Computed values

HSE06+BSE predicts that Ca₄Sc₆O₁₃ in I4̄3m has a binding energy E_bind of the lowest momentum-direct exciton of 0.779 eV, a photon energy of the first optically allowed exciton resonance of 4.428 eV and a real part of the complex refractive index at 589 nm with excitonic effects of 1.831. DFT (PBEsol) gives ordered Hg₀.₆Zn₀.₄Te in I4̄m2 (-1.2% uniaxial strain along [001]) a lowest zone-center optical phonon frequency (negative if imaginary) of 19.80 cm⁻¹. HISS predicts that ordered Ti₄FeZn₀.₅Cd₀.₅ in I4/mmm (-0.75% uniaxial strain along [001]) has an atomic volume of 15.5 A^3/atom. DFT (PBEsol) predicts that SrInAs in P3m1 has a Debye characteristic temperature from elastic data of 219.5 K.